Simulation summary

| Formula | Symmetry | Theory | Remark | Formation energy [eV/atom] |
|---|---|---|---|---|
| BaCd3Pb2Sr2Te8 | C2/m | OFR2 | doubtful: it includes the strain energy of another functional's geometry | -0.88 |
| ScTlGeCl6 | P312 | HSE06 | - | -1.57 |
| CoNb8 | I4/mmm | HSE06 | doubtful: it includes the strain energy of another functional's geometry | 0.05 |
| BMg2Pd6 | Fm-3m | LAK | doubtful: it includes the strain energy of another functional's geometry | -0.49 |
| ordered BeGeP1.5Sb0.5 | C2 | r2SCAN-L | - | -0.20 |
| Au3La3Pd2 | Cmcm | PBEsol | - | -0.81 |
| Ti2C | P-62m | WC | doubtful: it includes the strain energy of another functional's geometry | -0.44 |
| ordered Nb3Te0.5S0.5 | Pm-3 | RPA@r2SCAN | - | -0.21 |